When Pd1 Se1 Te1 (P3m1, trigonal) is calculated with rev-vdW-DF2, the E$_{f}$ is -0.27 eV/atom.
When Cu3 Ru1 (Pm-3m, cubic) is calculated with BLYP (remark: doubtful: it includes the strain energy of another functional's geometry), the E$_{f}$ is 0.33 eV/atom.
We ran PBEsol on As1 Nb1 P1 (C2/m, monoclinic) and found that its E$_{f}$ is -0.69 eV/atom.
When Al1 B3 N4 (P-43m, cubic) is calculated with rev-vdW-DF2, the E$_{f}$ is -1.15 eV/atom.
We ran PET-OMAD-S+D3(BJ) (machine-learned potential) on Mo3 S5 Se1 (Cm, monoclinic) and found that its E$_{f}$ is -1.03 eV/atom.
When Ni2 Si1 (Pnma, orthorhombic) is calculated with MACE-MPA-0 (machine-learned potential), the E$_{f}$ is -0.56 eV/atom. Measurements on it find a formation enthalpy of -132 kJ/mol (anti-PbCl2 type, low-temperature form, 298 K).
We ran r²SCAN on O1 Rb2 (R-3m, rhombohedral) (remark: doubtful: it includes the strain energy of another functional's geometry) and found that its E$_{f}$ is -1.04 eV/atom. Experiment gives O1 Rb2 (Fm-3m) a formation enthalpy of -1.14 eV/atom (marked doubtful in source).
When ordered Sn$_{0.5}$Ge$_{0.5}$O$_{2}$ (I4$_{1}$md, tetragonal) is calculated with SevenNet-l3i5 (machine-learned potential), the E$_{f}$ is -1.58 eV/atom.
When B1 Ni2 (I4/mcm, tetragonal) is calculated with PBEsol, the E$_{f}$ is -0.35 eV/atom. In the lab, it shows a formation enthalpy of -0.22 eV/atom (tetragonal, 298 K).
We ran PET-OMat-S (machine-learned potential) on ordered Hf$_{0.75}$Zr$_{0.25}$N (R-3m, rhombohedral) and found that its E$_{f}$ is -1.81 eV/atom.
We ran PBE+D3(BJ) on Nb1 S1 Se1 (Cm, monoclinic) and found that its E$_{f}$ is -1.00 eV/atom.
When ordered Al$_{0.2}$In$_{0.2}$Sc$_{0.6}$N (Imm2, orthorhombic) is calculated with PBEsol, the E$_{f}$ is -1.41 eV/atom.
We ran SCAN on a sheet of ordered GeTe$_{0.75}$S$_{0.25}$ (remark: doubtful: it includes the strain energy of another functional's geometry) and found that its E$_{f}$ is 0.01 eV/atom.
We ran r²SCAN+D3(BJ) on Ag3 Cl4 Cu1 (P-43m, cubic) (remark: doubtful: it includes the strain energy of another functional's geometry) and found that its E$_{f}$ is -0.55 eV/atom.
When ordered Cd$_{0.5}$Mg$_{0.5}$AlGaO$_{4}$ (Imm2, orthorhombic) is calculated with r²SCAN+D3(BJ) (remark: doubtful: it includes the strain energy of another functional's geometry), the E$_{f}$ is -2.55 eV/atom.
When Nb1 O5 V1 (C2/m, monoclinic) is calculated with PBEsol, the E$_{f}$ is -2.51 eV/atom.
We ran PBEsol on a sheet of 3R-NbS$_{2}$ (layer number N = 1) (remark: doubtful: it includes the strain energy of another functional's geometry) and found that its E$_{f}$ is -1.12 eV/atom.
When CaZn2As2 (P-3m1) is calculated with r²SCAN+rVV10 (remark: doubtful: it includes the strain energy of another functional's geometry), the E$_{f}$ is -0.79 eV/atom.
When a sheet of SnPtS2Se2 (C2/m) (1 layer) is calculated with rev-vdW-DF2 (remark: doubtful: it includes the strain energy of another functional's geometry), the E$_{f}$ is -0.31 eV/atom.
We ran MACE-MPA-0 (machine-learned potential) on H1 K1 S1 (P2$_{1}$/m, monoclinic) and found that its E$_{f}$ is -0.83 eV/atom. Measurements on H1 K1 S1 (R-3m) find a formation enthalpy of -63.2 kcal/mol (298 K).
We ran MACE-MPA-0 (machine-learned potential) on Al1 Au2 Mg1 (P6$_{3}$/mmc, hexagonal) and found that its E$_{f}$ is -0.49 eV/atom.
We ran PBE on Nb1 Zn2 Zr1 (Amm2, orthorhombic) and found that its E$_{f}$ is -0.07 eV/atom.
When Mo3ReS5Te3 (Pm) is calculated with rev-vdW-DF2, the E$_{f}$ is -0.54 eV/atom.
We ran optB88-vdW on a sheet of Pt1 S1 Se1 (P2$_{1}$/m, monoclinic) (layer number N = 1) and found that its E$_{f}$ is -0.34 eV/atom.